Calculated properties

intermetallic BaMg₃La₂ [P4/mmm, #123], (1 1 0) surface, 11.3 Å film | r²SCAN | mean distance to the nearest neighbour: 3.399 Å | distance between the film's outermost nuclei: 9.510 Å | shortest distance between two atoms: 3.280 Å
B₃Ga₂P₅ [Cm, #8] | LDA | volume: 14.4 Å³ per atom
PtS₃TeZr [P3m1, #156], S_Te⁰ center, 24-atom cell, from the pure elements | PET-OMat-S (machine-learned potential) (remark: doubtful: it includes the strain energy of another functional's geometry) | formation energy: -0.42 eV
B2 CoGa, Sc_Co center, 1 in 16 | r²SCAN (remark: doubtful) | density of states within about 0.4 eV of the Fermi level: 0.375 states/eV per atom | spin polarisation near the Fermi level: 15.03 % | net spin moment of the cell: 6.195 μB | largest spin moment on one atom: 1.173 μB
Al₄As₃P [Pm, #6], Asᵢ⁰ center, 32-atom cell, from the pure elements | GGA-PBEsol (remark: doubtful) | formation energy: 2.64 eV
intermetallic WPtNi₂ [I4̄m2, #119], (1 0 0) surface, 7.3 Å film | vdW-DF-C09 (remark: doubtful: it includes the strain energy of another functional's geometry) | surface energy: 3.34 J/m²
intermetallic SrMg₂Ir₂ [I4/mmm, #139], (1 0 0) surface, 13.1 Å film | N12 | work function: 3.48 eV
TiTa2Si2Ge4 [C2] | r²SCAN | formation energy: -0.33 eV per atom
intermetallic HfFeRhAl, (110) thin film, about 9 Å thick, with Ga for the outermost Al | HSE12 | density of states within about 0.2 eV of the Fermi level: 0.210 states/eV per atom | spin polarisation near the Fermi level: 39.35 % | largest spin moment on one atom: 2.663 μB
intermetallic MnFeAl₂, (110) thin film, about 8 Å thick, with Ru for the outermost Fe | GGA-PBEsol | work function: 4.64 eV
Cu₂GeSe₃TeZn [Cm, #8] | GGA-PBEsol | calculated band gap: 0.00 eV
zirconium iridium phosphide ZrIrP [Pnma, #62], B_P center, 1 in 8 | GGA-PBEsol | density of states within about 0.4 eV of the Fermi level: 0.346 states/eV per atom